With r2SCAN+SOC, we obtain for a nitrogen-on-boron substitution (NB) (site 2 of 3) in orthorhombic HfFeB<sub>4</sub> [Cmmm, orthorhombic] (on 1 of 16 sublattice sites) a density of states within about 0.4 eV of the Fermi energy of 0.348 states/eV per atom.

With OFR2, we obtain for orthorhombic Fe<sub>2</sub>Co<sub>2</sub>Pd<sub>4</sub>AsP<sub>3</sub> [Fmm2, orthorhombic] a density of states within about 0.4 eV of the Fermi energy of 0.638 states/eV per atom.

Calculations on a lead-on-titanium substitution (PbTi) in AlB2-type TiB<sub>2</sub> (dopant: Pb, 25%) with GGA-PBEsol yield a density of states within about 0.4 eV of the Fermi energy of 0.295 states/eV per atom.

Calculations on rhombohedral Au<sub>6</sub>Cu<sub>7</sub> [R-3m, rhombohedral] with BEEF-vdW yield a density of states within about 0.4 eV of the Fermi energy of 0.305 states/eV per atom.

With GGA-PBEsol, we obtain for a neutral vacant zinc site (VZn) (site 3 of 4) in trigonal Ta<sub>3</sub>MoZn<sub>8</sub> [P3m1, trigonal] (simulation box of 36 atoms) a density of states within about 0.4 eV of the Fermi energy of 0.488 states/eV per atom.

With optB88-vdW, we obtain for a tin-on-antimony substitution (SnSb) in orthorhombic MgCuSb [Pnma, orthorhombic] (on 1 of 16 sublattice sites) a density of states within about 0.4 eV of the Fermi energy of 0.157 states/eV per atom.

With r²SCAN, we obtain for an oxygen-on-nitrogen substitution (ON) (site 4 of 4) in tetragonal Ti<sub>5</sub>Ta<sub>3</sub>N<sub>4</sub> [P4mm, tetragonal] (on 1 of 16 sublattice sites) a density of states within about 0.4 eV of the Fermi energy of 0.643 states/eV per atom.

Calculations on hexagonal RuCo<sub>4</sub>Cu<sub>9</sub> [P-6m2, hexagonal] with PBEsol+SOC yield a density of states within about 0.4 eV of the Fermi energy of 0.846 states/eV per atom, a largest atomic spin magnetic moment of 1.532 μ_B and a largest orbital moment magnitude on any atom of 0.063 μ_B.

Calculations on a gold-on-silver substitution (AuAg) (next to 10 Ag and 2 Ni) in tetragonal NiAg<sub>8</sub> [I4/mmm, tetragonal] (on 1 of 24 sublattice sites) with r2SCAN+SOC yield a density of states within about 0.4 eV of the Fermi energy of 0.387 states/eV per atom.

With HSE06, we obtain for orthorhombic Ag<sub>5</sub>CuSn<sub>2</sub> [Fmm2, orthorhombic] a density of states within about 0.4 eV of the Fermi energy of 0.239 states/eV per atom.

With GGA-PBEsol, we obtain for a neutral Mo vacancy (site 1 of 2) in Ta4WMo3 [Pmmm] (32-atom cell) a density of states within about 0.4 eV of the Fermi energy of 0.808 states/eV per atom.

Calculations on monoclinic Cu<sub>2</sub>GeTe<sub>3</sub> [Cm, monoclinic] with optB88-vdW yield a density of states within about 0.4 eV of the Fermi energy of 0.243 states/eV per atom.

With HSE06, we obtain for triclinic Pb<sub>2</sub>Sn<sub>3</sub>HgTe<sub>6</sub> [P-1, triclinic] a density of states within about 0.4 eV of the Fermi energy of 0.251 states/eV per atom.

With GGA-PBEsol, we obtain for a selenium-on-antimony substitution (SeSb) (next to 1 Ga and 3 In) in trigonal InGa<sub>2</sub>AsSb<sub>2</sub> [P3m1, trigonal] (on 1 of 8 sublattice sites) a density of states within about 0.4 eV of the Fermi energy of 0.159 states/eV per atom.

With optB88-vdW, we obtain for tetragonal TaNb<sub>2</sub>Al [P4/mmm, tetragonal] a density of states within about 0.4 eV of the Fermi energy of 0.724 states/eV per atom.

With GGA-PBEsol, we obtain for BaPt3 [C2/m] a density of states within about 0.4 eV of the Fermi energy of 0.561 states/eV per atom.

Calculations on a neutral Ge-on-Sn antisite in SnGe7 [Imm2] (32-atom cell) with HISS yield a density of states within about 0.4 eV of the Fermi energy of 0.017 states/eV per atom.

With HSE12, we obtain for orthorhombic Sc<sub>3</sub>CoCu<sub>2</sub> [Cmmm, orthorhombic] a density of states within about 0.4 eV of the Fermi energy of 0.489 states/eV per atom, a spin polarisation in the vicinity of the Fermi level of -1.99 % and a largest atomic spin magnetic moment of 1.599 μ_B.

Calculations on a neutral vacant iridium site (VIr) in tetragonal LaTi<sub>2</sub>Ir<sub>2</sub> [I4/mmm, tetragonal] (simulation box of 25 atoms) with GGA-PBEsol yield a density of states within about 0.4 eV of the Fermi energy of 0.976 states/eV per atom.

Calculations on a neutral copper antisite on the scandium site (CuSc) in tetragonal ScCu<sub>4</sub>ZnAl<sub>2</sub> [P4/mmm, tetragonal] (simulation box of 32 atoms) with r²SCAN yield a density of states within about 0.4 eV of the Fermi energy of 0.332 states/eV per atom.

With GGA-PBEsol, we obtain for monoclinic FePtAu<sub>4</sub> [C2/m, monoclinic] a density of states within about 0.4 eV of the Fermi energy of 0.687 states/eV per atom, a spin polarisation in the vicinity of the Fermi level of -52.99 % and a largest atomic spin magnetic moment of 3.024 μ_B.

With r2SCAN-L, we obtain for a neutral iridium antisite on the silicon site (IrSi) in tetragonal SrIr<sub>2</sub>Si<sub>2</sub> [I4/mmm, tetragonal] (simulation box of 45 atoms) a density of states within about 0.4 eV of the Fermi energy of 0.359 states/eV per atom.

With LDA, we obtain for a neutral Ni-on-Ge antisite (6-fold site) in Y3Ni7Ge4 [C2/m] (28-atom cell) a density of states within about 0.4 eV of the Fermi energy of 0.726 states/eV per atom.

With r2SCAN+SOC, we obtain for a neutral nitrogen antisite on the carbon site (NC) in tetragonal Zr<sub>2</sub>NbCN<sub>2</sub> [I4/mmm, tetragonal] (simulation box of 30 atoms) a density of states within about 0.4 eV of the Fermi energy of 0.306 states/eV per atom.

Calculations on a niobium-on-scandium substitution (NbSc) in tetragonal CaScTiPt<sub>2</sub> [I-4m2, tetragonal] (on 1 of 5 sublattice sites) with HSE06 yield a density of states within about 0.4 eV of the Fermi energy of 0.541 states/eV per atom.

With LDA, we obtain for tetragonal Ta<sub>4</sub>Pt<sub>2</sub>CoNiCu<sub>4</sub>Al<sub>4</sub> [I-42m, tetragonal] a density of states within about 0.4 eV of the Fermi energy of 0.435 states/eV per atom.

Calculations on La2Au4Ga3Sb [P-4m2] with r²SCAN yield a density of states within about 0.4 eV of the Fermi energy of 0.456 states/eV per atom.

With r²SCAN, we obtain for PtCoNiCuRu4 [I4mm] a density of states within about 0.4 eV of the Fermi energy of 1.094 states/eV per atom, a spin polarisation in the vicinity of the Fermi level of 10.04 % and a largest atomic spin magnetic moment of 1.900 μ_B.

With r²SCAN, we obtain for hexagonal Co<sub>2</sub>Al<sub>5</sub> [P6<sub>3</sub>/mmc, hexagonal] a density of states within about 0.4 eV of the Fermi energy of 0.256 states/eV per atom.

With r2SCAN+D3(BJ)-ATM+SOC, we obtain for cubic Y<sub>2</sub>ZnIn [Fm-3m, cubic] a density of states within about 0.4 eV of the Fermi energy of 0.606 states/eV per atom.

Calculations on a neutral vacant sulfur site (VS) (site 7 of 8) in trigonal Hf<sub>2</sub>TaSnS<sub>8</sub> [P3m1, trigonal] (simulation box of 48 atoms) with rVV10 yield a density of states within about 0.4 eV of the Fermi energy of 0.325 states/eV per atom.

With HSE06, we obtain for cubic Pb<sub>2</sub>TiNbO<sub>6</sub> [Fm-3m, cubic] a density of states within about 0.4 eV of the Fermi energy of 0.227 states/eV per atom.